{"compound": "AuLi2", "space_group": "Pnma, #62", "method": "SCAN", "remark": "doubtful: it includes the strain energy of another functional's geometry", "relative energy E_rel (reference: Immm structure) [meV per atom]": 12.52}
{"compound": "AlNb2Mo", "space_group": "P4/mmm", "method": "HSE06", "remark": "doubtful: it includes the strain energy of another functional's geometry", "relative energy E_rel (reference: Immm structure) [meV per atom]": -34.72}